At the LDA level, polar orthorhombic (Pca21) Hf0.5Zr0.5O2 with Ce on 12.5% of the cation sites (stress-free, one quasi-random Hf14Zr14Ce4O64 cell, lowest unconstrained path found for polarization reversal in 32 formula units) (remark: not checked against measurements; may be too low; the saddle is unconfirmed) shows a ΔEsw (switching barrier) of 28.0 meV per formula unit.
At the PBEsol level, polar orthorhombic (Pca21) HfO2 with Ti on 6.25% of the cation sites ((111) film under +1% biaxial strain, one quasirandom Hf30Ti2O64 supercell, lowest of the unconstrained polarization-reversal paths found, 32 f.u. reversed) (remark: not checked against measurements) shows a ΔEsw (switching barrier) of 55.0 meV per formula unit.